crystal, space group, functional, electron effective mass [m_0]
GaBNP, P3m1, TPSS, 0.22